{"compound": "CaIn2P2", "space_group": "R-3m, rhombohedral", "system": "hole carriers", "method": "r2SCAN + SOC", "remark": "The undoped crystal's own electrons and holes change the coefficient by 10 μV/K or more up to 10¹⁸ per cm³ at 900 K, and the second set's often at heavier doping and lower temperature too. Those values hang on the gap, and on giving electrons and holes the same relaxation time. r2SCAN usually makes a gap too narrow. HSE06 gives these bands a gap of 1.13 eV", "thermopower at 300 K for a doping level of 1e+18 cm⁻³ [μV/K]": 366, "thermopower at 300 K for a doping level of 1e+19 cm⁻³ [μV/K]": 178, "thermopower at 300 K for a doping level of 1e+20 cm⁻³ [μV/K]": 51}
{"compound": "SrBi2Nb2O9", "space_group": "Cmc21", "method": "r²SCAN", "stiffness coefficient c11 [GPa]": 119, "stiffness coefficient c12 [GPa]": 50.6, "stiffness coefficient c13 [GPa]": 29.8, "stiffness coefficient c22 [GPa]": 189, "stiffness coefficient c23 [GPa]": 20.5, "stiffness coefficient c33 [GPa]": 154}
{"compound": "SrSn2As2", "space_group": "R-3m, rhombohedral", "system": "conduction electrons", "method": "r2SCAN + SOC", "remark": "The undoped crystal's own electrons and holes change the coefficient by 10 μV/K or more up to 10¹⁹ per cm³ at 300 K, up to 10²⁰ at 600 K and up to 10²⁰ at 900 K, and the second set's often at heavier doping and lower temperature too. Those values hang on the gap, and on giving electrons and holes the same relaxation time. r2SCAN usually makes a gap too narrow. HSE06 gives these bands a gap of 0.03 eV", "thermopower at 300 K for a doping level of 1e+18 cm⁻³ [μV/K]": -134, "thermopower at 300 K for a doping level of 1e+19 cm⁻³ [μV/K]": -250, "thermopower at 300 K for a doping level of 1e+20 cm⁻³ [μV/K]": -152, "thermopower at 300 K for a doping level of 1e+21 cm⁻³ [μV/K]": -35}
{"compound": "eta-Nb3Cr3C", "method": "r²SCAN", "F_vib including zero-point energy at 50 K [meV/atom]": 50, "F_vib including zero-point energy at 100 K [meV/atom]": 49, "F_vib including zero-point energy at 200 K [meV/atom]": 38, "F_vib including zero-point energy at 298 K [meV/atom]": 18, "F_vib including zero-point energy at 600 K [meV/atom]": -83, "F_vib including zero-point energy at 1000 K [meV/atom]": -275}